DFT results

PBE predicts that parascandolaite (MgKF₃) has an electron effective mass of 0.52 m_e.

PBEsol predicts that cubic Ca₂Si has an electron effective mass of 0.37 m_e.